First-principles data

At the DFT (r2SCAN+U) level, Cu3HgMnSbO6 (space group P1) (start: r²SCAN+U) shows a band gap of the r2SCAN+U starting point for G0W0 of 0.36 eV.